compound & space group & case & functional & remark & result \\
\hline
GeSi₁₃ & Cm & -0.8% uniaxial strain parallel to [010] & DFT (PBEsol) & - & reciprocal of the direction-averaged inverse hole effective mass 0.213 m₀; strain energy Es 0.645 meV per atom; longitudinal stress in uniaxial tension (+) or compression (−) -1.265 GPa \\
C₈H₄N₂Se₂ & P2₁/c & fixed C₈H₄N₂S₂ cell & DFT-LDA & - & reciprocal of the direction-averaged inverse hole effective mass 2.760 m₀ \\
C4H4TlI3N2 & P-1 & at 4 GPa & rVV10 & doubtful & reciprocal of the direction-averaged inverse hole effective mass 1.806 m₀ \\
ordered Hf₀.₅Zr₀.₅SnO₄ & Pm & - & DFT (PBEsol) & doubtful & reciprocal of the direction-averaged inverse hole effective mass 5.491 m₀ \\
C₇H₉NO₂S & P1 & 2 GPa & r2SCAN+D3(BJ) & doubtful: the cell isn't fully relaxed & reciprocal of the direction-averaged inverse hole effective mass 2.525 m₀ \\
α-WO₃ & P4/nmm & [100], [001] shear strain component = +6.75% & GLLB-SC & doubtful & reciprocal of the direction-averaged inverse hole effective mass 1.498 m₀ \\
H₈NC₃Cl & P2₁/c & - & DFT (PBEsol) & - & reciprocal of the direction-averaged inverse hole effective mass 2.885 m₀ \\
HfLa₂MgO₆ & R3̄ & - & DFT-LDA & - & reciprocal of the direction-averaged inverse hole effective mass 1.061 m₀ \\
Al4AsSb3 & I-42m & - & r2SCAN meta-GGA & - & reciprocal of the direction-averaged inverse hole effective mass 0.213 m₀; G_VRH 35.05 GPa; modulus of elasticity (Hill average) 88.06 GPa; elastic stiffness constant C11 92.81 GPa; elastic stiffness constant C12 43.82 GPa \\
C₁₂H₆N₂O₂S & P2₁/c & 6 GPa & r2SCAN+D3(BJ) & doubtful: the cell isn't fully relaxed & reciprocal of the direction-averaged inverse hole effective mass 1.905 m₀ \\
Pb₄H₆Cl₁₀Si₄ & P1̄ & - & rVV10 & doubtful & reciprocal of the direction-averaged inverse hole effective mass 4.618 m₀ \\
MnTiF6 & P-1 & -3% biaxial strain in the (010) plane & DFT (PBEsol) & doubtful & reciprocal of the direction-averaged inverse hole effective mass 1.697 m₀; strain energy Es 3.745 meV per atom; mean biaxial stress (tension positive) -1.510 GPa \\
HfSn₂Se₅S & Cm & - & MS-PBEl & - & reciprocal of the direction-averaged inverse hole effective mass 0.374 m₀ \\
PdMgO₃ & P6₃/mmc & - & DFT (PBEsol) & - & reciprocal of the direction-averaged inverse hole effective mass 2.112 m₀ \\
ordered Hf₀.₅Ti₀.₅O₂ & P4̄m2 & - & MS2 & doubtful & reciprocal of the direction-averaged inverse hole effective mass 1.214 m₀ \\
K3SeO4F & I4/mcm & +0.75% shear strain between [100] and [001] & r2SCAN meta-GGA & doubtful & reciprocal of the direction-averaged inverse hole effective mass 3.026 m₀ \\
MgLa2SiO6 & R-3 & - & PBEsol+D3 & - & reciprocal of the direction-averaged inverse hole effective mass 1.727 m₀ \\
C₂₆H₁₂S₈ & P1̄ & 1 GPa & r2SCAN+D3(BJ) & doubtful & reciprocal of the direction-averaged inverse hole effective mass 0.918 m₀ \\
C4H9NO4Se & Pc & at 4 GPa & r2SCAN meta-GGA & - & reciprocal of the direction-averaged inverse hole effective mass 1.462 m₀ \\
BaKP & F4̄3m & (110) in-plane biaxial strain of +2.4%, no out-of-plane cell relaxation & AK13 & doubtful & reciprocal of the direction-averaged inverse hole effective mass 2.034 m₀ \\
gamma-MgH₂ & - & - & vdW-DF3-opt2 & - & reciprocal of the direction-averaged inverse hole effective mass 1.195 m₀ \\
Ga₃Al₃S₆TeSe₂ & Cm & under biaxial strain of +2% in the (001) plane & r2SCAN+rVV10 & - & reciprocal of the direction-averaged inverse hole effective mass 0.818 m₀ \\
C₇Br₅N & Pc & - & HSE06+D3 & doubtful & reciprocal of the direction-averaged inverse hole effective mass 2.345 m₀ \\
ZrHf₂Pb₂O₈ & C2/m & - & DFT (PBEsol) & - & reciprocal of the direction-averaged inverse hole effective mass 0.753 m₀; median optical transition energy E_med 6.787 eV \\